Simulation summary

Within HSE06@PBE, ZrSnSSe₃ (P3m1, trigonal) (2 + 2 superlattice) is found to have a computed band gap of 1.0 eV.
Within PBE0@PBE, SiGeN₂O (Cm, monoclinic) (1 + 1 superlattice) is found to have a computed band gap of 6.0 eV.
WGaB (Cmcm, orthorhombic) was studied in DFT-PBEsol, where its computed band gap equals 0.0 eV.
BaAsP (P6/mmm, hexagonal) (1 + 1 superlattice) was studied in DFT-PBE, where its computed band gap equals 0.0 eV.
An atomically thin sheet of SnBiSbTe₄ (two layers, parallel, Te over Sb) was studied in HSE06@PBE, where its computed band gap equals 0.8 eV.
Within TPSS, LiTi₂O₃ (P3̄m1, trigonal) is found to have a computed band gap of 0.0 eV.
Within HSE06@PBE, Ca₂Mg₂As₂IBr (Pmm2, orthorhombic) (1 + 1 superlattice) is found to have a computed band gap of 1.7 eV.
AlGaPAs (P4̄m2, tetragonal) (4 + 4 superlattice) was studied in GLLB-SC, where its computed band gap equals 2.0 eV.
An atomically thin sheet of lead selenide (two layers, parallel, Pb over a hollow) was studied in DFT (LDA) (remark: doubtful: the gap is so narrow that the bands may be crossed or inverted), where its computed band gap equals 0.1 eV.
Zn₄TeSSe₂ (P3m1, trigonal) (2 + 2 superlattice) was studied in HSE06@PBE, where its computed band gap equals 1.2 eV.
Within hybrid DFT (HSE06), an atomically thin sheet of GeSb₂Se₄ (two layers, turned 180°, Se over Se) (remark: doubtful: the step to a band edge, which was taken from another method's bands, may not hold here) is found to have a computed band gap of 0.0 eV.
gallium nitride was studied in HSE06@PBE, where its computed band gap equals 3.2 eV. In the lab, it shows a band gap of 3.4 eV (bulk).